hybrid DFT (HSE06) run on GeSb2Te4 in Pbam, two-dimensional crystal, 1 layer finished: calculated band gap = 0.7 eV